First-principles data

Q: What does B3LYP-D4/C-PCM give for the second TS of In-O bond breaking in the In-silicate model cluster In(OH)2(H2O)-OSi(OH)3 by H3PO4 in aqueous solution (3 further explicit waters, etchant at 1 mol/L, a path on which the metal first binds the new group; at this point: 2 H transfers)?
A: The distance between the central In and the leaving O is 2.209 angstrom and the imaginary frequency magnitude is 662 cm^-1.

Task: estimate the B3LYP-D4/C-PCM result for the first transition state in cleaving the In-O bond of an InCl2(H2O)-OIn(OH)2(H2O) cluster (model of In2O3) with H2O2 in water, keeping the O-O bond of H2O2 (3 further explicit waters, etchant at 1 mol/L, a path on which the metal first binds the new group; at this point: In-O forms).
Answer: distance between the central In and the leaving O 2.163 angstrom, imaginary frequency magnitude 91 cm^-1, indium–oxygen separation along the forming bond 2.968 angstrom and attack angle relative to the bond to the leaving group 83 deg